Calculated properties

Formula, Symmetry, System, Theory, Remark, Result
Ca5Mg4Al, P4/mmm, "neutral Ca vacancy (site 1 of 3), 40-atom cell", DFT-LDA, -, density of states within about 0.4 eV of the Fermi level 0.787 states/eV per atom
ordered Ba0.5Ca0.5CuSi, #164, "neutral Ca self-interstitial (Ca_{i}), 24-atom simulation cell, with respect to the elemental phases", r²SCAN, doubtful: it includes the strain energy of another functional's geometry, defect formation energy 2.89 eV
Zr2TaC2N, #156, "Si at the C position (Si_{C}) (next to 3 Ta and 3 Zr), on 1 of 8 sublattice sites", optB88-vdW, -, density of states within about 0.4 eV of the Fermi level 0.260 states/eV per atom
Y6BS5, #12, "neutral missing S atom (V_{S}) (site 2 of 3), 36-site supercell", r²SCAN, -, density of states within about 0.4 eV of the Fermi level 0.331 states/eV per atom